First-principles data

CuMg<sub>14</sub>ZnO<sub>16</sub> [P4/mmm] was studied in r²SCAN, where its rigidity modulus equals 122 GPa, its Young's modulus (Y) equals 294 GPa, its Poisson's ratio (μ) equals 0.21, its density equals 4.03 g/cc, its bulk modulus equals 169 GPa and its universal elastic anisotropy index equals 0.24.
C3H7O8Yb [P-1] was studied in r2SCAN+rVV10, where its rigidity modulus equals 12.2 GPa, its Young's modulus (Y) equals 32.1 GPa, its Poisson's ratio (μ) equals 0.32, its density equals 3.15 g/cc, its bulk modulus equals 20.5 GPa and its universal elastic anisotropy index equals 6.9.
Within r²SCAN, SmZn<sub>2</sub> [Imma] is found to have a rigidity modulus of 31.6 GPa, a Young's modulus (Y) of 81.2 GPa, a Poisson's ratio (μ) of 0.29, a density of 7.59 g/cc, a bulk modulus of 62.0 GPa and a universal elastic anisotropy index of 0.54.
When KN3 (I4/mcm) is measured, the density is 2.04 g/cm³ (body-centred tetragonal) and the bulk modulus is 18.6 GPa. Within r²SCAN, tetragonal KN3 [I4/mcm] is found to have a rigidity modulus of 14.0 GPa, a Young's modulus (Y) of 35.2 GPa, a Poisson's ratio (μ) of 0.26, a density of 2.06 g/cc, a bulk modulus of 23.7 GPa and a universal elastic anisotropy index of 0.38.
Sc<sub>2</sub>MgRu [P4/mmm] was studied in r²SCAN, where its rigidity modulus equals 42.2 GPa, its Young's modulus (Y) equals 106 GPa, its Poisson's ratio (μ) equals 0.26, its density equals 4.42 g/cc, its bulk modulus equals 67.5 GPa and its universal elastic anisotropy index equals 1.7.
NiAu<sub>2</sub>Ga<sub>2</sub> [P2<sub>1</sub>/m] was studied in r²SCAN, where its rigidity modulus equals 34.4 GPa, its Young's modulus (Y) equals 94.5 GPa, its Poisson's ratio (μ) equals 0.38, its density equals 12.3 g/cc, its bulk modulus equals 126 GPa and its universal elastic anisotropy index equals 1.4.
InGeTe [R-3m] was studied in r2SCAN+rVV10, where its rigidity modulus equals 18.8 GPa, its Young's modulus (Y) equals 46.4 GPa, its Poisson's ratio (μ) equals 0.24, its density equals 5.61 g/cc, its bulk modulus equals 27.6 GPa and its universal elastic anisotropy index equals 0.92.
In experiments on Bi4Se2S (R-3m), the density is 7.93 g/cm³ (laitakarite). laitakarite (Bi<sub>4</sub>Se<sub>2</sub>S) was studied in r2SCAN+rVV10, where its rigidity modulus equals 19.1 GPa, its Young's modulus (Y) equals 49.1 GPa, its Poisson's ratio (μ) equals 0.28, its density equals 8.13 g/cc, its bulk modulus equals 34.3 GPa and its universal elastic anisotropy index equals 2.3.
Within r2SCAN+rVV10, C<sub>26</sub>H<sub>32</sub>N<sub>4</sub>O<sub>8</sub>Zn [P-1] is found to have a rigidity modulus of 8.0 GPa, a Young's modulus (Y) of 21.0 GPa, a Poisson's ratio (μ) of 0.31, a density of 1.61 g/cc, a bulk modulus of 15.8 GPa and a universal elastic anisotropy index of 7.4.
Y3AgN [#74] was studied in r²SCAN, where its rigidity modulus equals 45.7 GPa, its Young's modulus (Y) equals 117 GPa, its Poisson's ratio (μ) equals 0.28, its density equals 5.96 g/cc, its bulk modulus equals 89.7 GPa and its universal elastic anisotropy index equals 0.14.
MoAl [P4/nmm] was studied in r²SCAN, where its rigidity modulus equals 111 GPa, its Young's modulus (Y) equals 276 GPa, its Poisson's ratio (μ) equals 0.24, its density equals 6.70 g/cc, its bulk modulus equals 178 GPa and its universal elastic anisotropy index equals 0.29.
Measurements on NaGaO2 (Pna21) find a density of 3.91 g/cm³ (β-NaFeO2 type). NaGaO2 [Pna21] was studied in r²SCAN, where its rigidity modulus equals 34.5 GPa, its Young's modulus (Y) equals 90.9 GPa, its Poisson's ratio (μ) equals 0.32, its density equals 3.95 g/cc, its bulk modulus equals 78.8 GPa and its universal elastic anisotropy index equals 1.0.
Ca<sub>2</sub>AgAu<sub>3</sub>Zn<sub>4</sub> [P-4m2] was studied in r²SCAN, where its rigidity modulus equals 15.6 GPa, its Young's modulus (Y) equals 43.9 GPa, its Poisson's ratio (μ) equals 0.40, its density equals 8.70 g/cc, its bulk modulus equals 74.6 GPa and its universal elastic anisotropy index equals 1.5.
Y8AgGe5 [I-4] was studied in r²SCAN, where its rigidity modulus equals 31.8 GPa, its Young's modulus (Y) equals 82.7 GPa, its Poisson's ratio (μ) equals 0.30, its density equals 5.63 g/cc, its bulk modulus equals 69.5 GPa and its universal elastic anisotropy index equals 1.3.
Within r²SCAN, Al<sub>2</sub>IrO<sub>6</sub> [P4<sub>2</sub>/mnm] is found to have a rigidity modulus of 129 GPa, a Young's modulus (Y) of 329 GPa, a Poisson's ratio (μ) of 0.28, a density of 6.67 g/cc, a bulk modulus of 244 GPa and a universal elastic anisotropy index of 0.91.
Y<sub>2</sub>IrB<sub>10</sub> [Pbam] was studied in r²SCAN, where its rigidity modulus equals 117 GPa, its Young's modulus (Y) equals 293 GPa, its Poisson's ratio (μ) equals 0.25, its density equals 5.94 g/cc, its bulk modulus equals 199 GPa and its universal elastic anisotropy index equals 1.5.
AuIrTe<sub>4</sub> [P2/m] was studied in r2SCAN+rVV10, where its rigidity modulus equals 33.1 GPa, its Young's modulus (Y) equals 79.5 GPa, its Poisson's ratio (μ) equals 0.20, its density equals 9.38 g/cc, its bulk modulus equals 38.4 GPa and its universal elastic anisotropy index equals 1.3.
Within r²SCAN, Sr<sub>2</sub>AgZnF<sub>8</sub> [P-1] is found to have a rigidity modulus of 26.4 GPa, a Young's modulus (Y) of 67.5 GPa, a Poisson's ratio (μ) of 0.28, a density of 4.64 g/cc, a bulk modulus of 48.5 GPa and a universal elastic anisotropy index of 0.68.
Within r²SCAN, Zr<sub>2</sub>NbRu<sub>3</sub> [Cmmm] is found to have a rigidity modulus of 74.2 GPa, a Young's modulus (Y) of 199 GPa, a Poisson's ratio (μ) of 0.34, a density of 9.56 g/cc, a bulk modulus of 209 GPa and a universal elastic anisotropy index of 0.05.
Within r2SCAN+rVV10, alpha-BiBr [C2/m] is found to have a rigidity modulus of 9.3 GPa, a Young's modulus (Y) of 23.9 GPa, a Poisson's ratio (μ) of 0.29, a density of 6.92 g/cc, a bulk modulus of 17.3 GPa and a universal elastic anisotropy index of 2.0.
Ca<sub>2</sub>NiIr<sub>3</sub> [R-3m] was studied in r²SCAN, where its rigidity modulus equals 67.3 GPa, its Young's modulus (Y) equals 177 GPa, its Poisson's ratio (μ) equals 0.32, its density equals 11.6 g/cc, its bulk modulus equals 159 GPa and its universal elastic anisotropy index equals 0.26.
TiMnAl2 [P4/mmm] was studied in r²SCAN, where its rigidity modulus equals 71.3 GPa, its Young's modulus (Y) equals 173 GPa, its Poisson's ratio (μ) equals 0.21, its density equals 4.36 g/cc, its bulk modulus equals 99.0 GPa and its universal elastic anisotropy index equals 1.9.
Co2In3 [C2/m] was studied in r²SCAN, where its rigidity modulus equals 44.8 GPa, its Young's modulus (Y) equals 114 GPa, its Poisson's ratio (μ) equals 0.28, its density equals 8.38 g/cc, its bulk modulus equals 85.1 GPa and its universal elastic anisotropy index equals 1.1.
BaMg6Zn6 [Immm] was studied in r²SCAN, where its rigidity modulus equals 36.9 GPa, its Young's modulus (Y) equals 88.8 GPa, its Poisson's ratio (μ) equals 0.20, its density equals 4.38 g/cc, its bulk modulus equals 50.0 GPa and its universal elastic anisotropy index equals 0.13.